Computed values

TASK gives a neutral S vacancy (site 7 of 8) in Hf2TaSnS8 [P3m1] (48-atom cell) a DOS within ~0.4 eV of EF of 0.214 states/eV per atom.